YTaB4 (P6/mmm); r2SCAN; interband ε2 (3 eV) 15; interband ε2 (5 eV) 9.9
Li3DyHo2Te6 (C2/m); r2SCAN+rVV10; nearest neighbours (Li–Te) 3.01 Å; nearest neighbours (Ho–Te) 3.05 Å; nearest neighbours (Dy–Te) 3.06 Å
Ba2TmInSe5 (Cmc2_1, #36); r2SCAN+rVV10; field gradient Vzz (In) 10.3 ×10²¹ V/m²; field gradient's asymmetry (In) 0.85; quadrupole coupling size (In) 192 MHz; highest NQR line (In) 30.0 MHz
YMgRh4Al2 (P4/mmm, #123); r2SCAN; width of hyperbolic range 0.00 eV; mean interband ε2 from 800 to 2500 nm 29
BiSbPo3 (R3m); HSE06; calculated least direct gap 0.05 eV; calculated band gap with spin-orbit coupling 0.00 eV
TbOsB2 (Pnma, #62); r2SCAN; interband ε2 (0.5 eV) 61; interband ε2 (0.75 eV) 25; interband ε2 (1 eV) 16; interband ε2 (1.25 eV) 17; interband ε2 (1.5 eV) 22; interband ε2 (2 eV) 19
Sr2AgFe2N3 (C2/c, #15); r2SCAN; mean Bader charge (Ag) -0.03 e; mean Bader charge (Sr) 1.48 e; mean Bader charge (Fe) 0.81 e; mean Bader charge (N) -1.52 e
CeRh2Si (Cmcm, #63); r2SCAN; resistivity times mean free path along worst axis 28.3 ×10⁻¹⁶ Ω m²; spin polarisation of current -38 %
K2WO4 (potassium tungstate) (C2/m, #12); r2SCAN; field gradient Vzz (W) -7.08 ×10²¹ V/m²; field gradient's asymmetry (W) 0.56
Y2RhPd (P4/mmm); r2SCAN; shear modulus 25.1 GPa; Young's modulus 69.7 GPa; Poisson ratio 0.39; density 7.77 g/cm³; hydrostatic bulk modulus 106 GPa; universal anisotropy index 1.6
Pd4PtBi2 (C2/m, #12); r2SCAN (remark: metallic, and in good metals electrons carry most of the heat); bulk over shear modulus 4.42; longitudinal sound speed 3.57 km/s; transverse sound speed 1.49 km/s; mean sound speed 1.68 km/s; Debye temperature 188 K; minimum lattice thermal conductivity 0.51 W/(m K)
SrCaLa2S4 (P2/m, #10); r2SCAN+rVV10; mean Bader charge (Sr) 1.43 e; mean Bader charge (Ca) 1.47 e; mean Bader charge (La) 1.64 e; mean Bader charge (S) -1.55 e